Calculated properties

formula & case & method & remark & shortest nonbonded distance from adsorbate H to surface Si [Å] \\
\hline
SiH(NMe2)3 adsorbed on Si(110), with one H on each top Si atom & intact molecule, surface coverage 0.80 nm^-2 & r2SCAN+rVV10 & - & 2.91 \\
SiH3(NMe2) adsorbed on amorphous SiO2 with 4.1 F per nm² & intact molecule, surface coverage 0.69 nm^-2 & r2SCAN+rVV10 & one small patch, and a learned potential made the glass; the surface is metastable, as it has a lower form & 2.86 \\